First-principles data

| compound | space group | system | functional | remark | result |
|---|---|---|---|---|---|
| SiH2Cl2 on the fluorinated anatase TiO2(101) surface, terminal F 5.2 nm⁻², bridging F 5.2 nm⁻² | - | molecularly adsorbed at 0.86 per nm² | HSE06-D3//r2SCAN+rVV10 | not checked against measurements | adsorption energy (negative if bound) -0.45 eV |
| the reaction cyclo[CH2CH2CHCHCH]* → CpH* + H* on N-terminated ε-TaN(10-11) | - | - | RPBE//rev-vdW-DF2 | the barrier may be too low, as DFT didn't follow the whole path | activation barrier from the adsorbed reactant 0.84 eV |
| clean Mo(110) surface | - | reaction BuPO3H2 → C4H10O3P* + H* (by C-H scission; BuPO3H2 = butylphosphonic acid), simulation cell cross-section 1.12 nm² | r2SCAN+rVV10 | - | C-H distance at the transition state (a bond that the reaction breaks) 1.48 Å; lower bound on the transition state's imaginary frequency 1108 cm-1 |
| clean Co(0001) surface | - | isopropoxodimethylaluminium adsorbed, simulation cell cross-section 0.84 nm² | r2SCAN+rVV10 | - | change in the cell's dipole moment on adsorption (positive if its positive end points outward) 0.43 e Å; change in work function on adsorption -0.90 eV; zero-point correction to the adsorption energy -0.02 eV; harmonic entropy of adsorption (250 °C, 1 bar) -198 J/(mol K) |
| InGaZnO4 (IGZO) | P2/m | pair made of an O vacancy and Al substituting for Ga, Ga and Zn in ordered rows, +2 charge state, oxygen site bonded to 1 Ga at 1.94 Å and 3 In at 2.21–2.23 Å | r2SCAN meta-GGA | such values missed their lab check, which had only other elements | initial-state In 3d binding-energy shift from the perfect crystal (one atom 3.1 Å from the defect's centre) 0.90 eV; initial-state In 3d binding-energy shift from the perfect crystal (mean over 2 atoms 3.2 Å from the defect's centre) 0.98 eV; initial-state Ga 2p binding-energy shift from the perfect crystal (mean over 2 atoms 3.3 Å from the defect's centre) 0.55 eV; initial-state Zn 2p binding-energy shift from the perfect crystal (mean over 2 atoms 4.0 Å from the defect's centre) 0.88 eV; initial-state Ga 2p binding-energy shift from the perfect crystal (one atom 4.0 Å from the defect's centre) 0.89 eV |
| aqueous-phase Hf–N bond scission by F⁻ in the model cluster Hf(OH)3-NH2 for the oxidised surface of hafnium nitride | - | 3 additional explicit water molecules, 1 M etchant, pathway in which the metal first binds the incoming group | DLPNO-CCSD(T)/CBS//B3LYP-D4 plus ωB97M-V/SMD solvation | this method missed its lab check; the change with temperature is unreliable; the metal has fewer neighbors than in many solids, so may react far more easily than its film; the metal may hold too few waters; ωB97M-V's barriers on metals are below measured ones | log10 of the Eyring rate per bond in s⁻¹ (80 °C, 1 mol/L of etchant) 5.5 |
| intermediate in the aqueous cleavage of the Si-Si bond of Si(OH)3-SiH3 (a cluster model of silicon) by water (helped by HF) | - | 3 further explicit waters, etchant at 1 mol/L, associative path; at this point: adduct | B3LYP-D4/C-PCM | - | Si-Si distance (bond to the leaving group) 2.349 Å |
| water attack on cluster-modeled SiGe (Si(GeH3)3-GeH3) with Si-Ge bond rupture in aqueous solution | - | adduct-free direct route in pure H₂O, 3 explicit waters in addition to the reactants | B3LYP-D4/C-PCM | this method missed its lab check; rough, as its top isn't a saddle; ωB97M-V's barriers for Ge and SiGe are far above those from measured etch rates | Gibbs energy rise at 25 °C (between the two points that set ωB97M-V's barrier) 147.2 kJ/mol |